| crystal | symmetry | case | measured | method | remark | result |
|---|---|---|---|---|---|---|
| Co3NiSi8 | Cmmm | neutral Co vacancy (site 1 of 2), 24-atom cell | - | PBEsol | - | mean outward displacement of first-shell atoms from the defect site -0.032 Å; largest displacement of a host atom 0.051 Å |
| cubic LiGaC | F-43m | - | - | LDA | - | volume 9.6 A^3/atom |
| MgSiP2 | Pna21 | - | MgSiP2 (chalcopyrite, I-42d): band gap = 2.03 eV (298 K, pseudodirect, E perpendicular to c, photoconductivity) | PBEsol | - | calculated VBM–CBM gap 1.73 eV |
| VSn2SSe5 | Cm | sheet, 2 layers | - | LDA | - | density of states within about 0.2 eV of the Fermi energy 0.298 states/eV per atom |
| cubic Li$_3$Ag | Fm-3m | V$_{\mathrm{Ag}}^{×}$ defect, Li-rich environment, 32 atoms per supercell | - | WC | doubtful: it includes the strain energy of another functional's geometry | defect formation energy 0.30 eV |
| Nb2WCN2 | Amm2 | - | - | PBEsol | - | density of states within about 0.4 eV of the Fermi energy 0.175 states/eV per atom |
| trigonal Rb$_2$LiFeF$_6$ (11-20) surface | P-3m1 | 9.1 Å thick | - | PBEsol | - | electron affinity χ 5.02 eV |
| trigonal Cd$_3$SeTe$_2$ (11-20) surface | P3m1 | 9.2 Å thick | - | bond-order (force field) | - | surface energy per unit area 0.60 J/m² |